Computed values

Bi in place of Ge at the interface of NiGe(101) on Ge(111), 1.79×10¹⁴ per cm² / DFT (r2SCAN) (remark: the reference site may not be converged; an idealized interface; this method failed its lab check) / segregation energy (from the interior of Ge): -1.32 eV / segregation energy (from the interior of NiGe): -1.00 eV / partition energy (inside NiGe less inside Ge): -0.32 eV
Sb in place of As at the interface of In0.5Al0.5As on In0.5Ga0.5As(001), 0.72×10¹⁴ per cm² / DFT (r2SCAN) / segregation energy (from the interior of In0.5Ga0.5As): 0.00 eV / segregation energy (from the interior of In0.5Al0.5As): -0.14 eV / shift of the band offsets (In0.5Al0.5As less In0.5Ga0.5As): 0.00 eV
Bi in place of Sb at the interface of InAs on GaSb(001), 1.33×10¹⁴ per cm² / DFT (r2SCAN) / segregation energy (from the interior of GaSb): 0.00 eV / shift of the band offsets (InAs less GaSb): 0.00 eV
Pt_Ti at the C54-TiSi2(111)/Si(001) interface, 0.56×10¹⁴ per cm² / DFT (r2SCAN) (remark: another sort of site lies lower; an idealized interface; this method failed its lab check) / segregation energy (from the interior of C54-TiSi2): -1.63 eV / shift of the electron barrier (doped less clean): 0.07 eV
C-doped Sc3Si5(11-20)/Si(001) interface (C on Si site), 0.56×10¹⁴ per cm² / DFT (r2SCAN) (remark: another sort of site lies lower; an idealized interface; this method failed its lab check) / segregation energy (from the interior of Si): -0.57 eV / segregation energy (from the interior of Sc3Si5): -1.06 eV / shift of the electron barrier (doped less clean): 0.07 eV
H as an interstitial at the interface of Al0.25Ga0.75As on GaAs(001), 1.56×10¹⁴ per cm² / DFT (r2SCAN) / segregation energy (from the interior of GaAs): -0.05 eV / segregation energy (from the interior of Al0.25Ga0.75As): 0.00 eV / partition energy (inside Al0.25Ga0.75As less inside GaAs): -0.05 eV
Ge in place of Si at the interface of SiO2 on Si(111), abrupt model, 0.49×10¹⁴ per cm² / DFT (r2SCAN) (remark: an idealized interface; this method failed its lab check) / segregation energy (from the interior of Si): -0.09 eV / potential step from the dopant (rise of SiO2's bands against Si's): -0.01 eV
Bi in place of Ge or Si at the interface of Ge on Si(001), 1.69×10¹⁴ per cm² / DFT (r2SCAN) / segregation energy (from the interior of Si): 0.02 eV / segregation energy (from the interior of Ge): -0.09 eV / partition energy (inside Ge less inside Si): 0.11 eV